r²SCAN+rVV10 run on Sr2Ni5Si3 (space group R-3m) finished: ΔH_f = -0.53 eV per atom
r²SCAN+rVV10 run on TlTe2 (space group P4/mmm) finished: ΔH_f = -0.11 eV per atom
r²SCAN+rVV10 run on AcGaSi (space group P-6m2) finished: ΔH_f = -0.72 eV per atom
r²SCAN+rVV10 run on CsSi4(SeH)3Se7 (space group R3) finished: ΔH_f = -0.49 eV per atom
DFT-r2SCAN run on HfRu3B (space group Pm-3m) finished: ΔH_f = -0.52 eV per atom
DFT-r2SCAN run on RbNaSiO3 (space group Pna2_1) finished: ΔH_f = -2.54 eV per atom
HSE06+D3 run on ZrTiS6 (space group Pm) finished: ΔH_f = -1.28 eV per atom
DFT-r2SCAN run on Ca4HF7 (space group Pm) finished: ΔH_f = -3.76 eV per atom